Simulation summary

Ti8CN3 [C222, orthorhombic], at 12 GPa | GFN1-xTB (tight binding) | cell volume per atom 11.7 A^3/atom
PdCo2Si6 [P-3m1, trigonal] | LDA | cell volume per atom 13.2 A^3/atom
ordered Ga0.25Al0.75Sb [Pmm2, orthorhombic], at 4 GPa | PET-OMAD-S (machine-learned potential) | cell volume per atom 22.0 A^3/atom
Pb4S3Te [R-3m] | PBEsol | cell volume per atom 27.5 A^3/atom
CuMnV2S7 [C2, monoclinic] | PET-OMat-S (machine-learned potential) | cell volume per atom 20.3 A^3/atom
WMoN2 [P63/mmc], +1.6% biaxial strain in the (0001) plane | PBEsol | cell volume per atom 10.1 A^3/atom
ordered TiSi0.75Ge0.25 [P2/m, monoclinic] | LDA | cell volume per atom 14.2 A^3/atom
Hf4TiCN4 [R3m, rhombohedral] | PBEsol | cell volume per atom 11.1 A^3/atom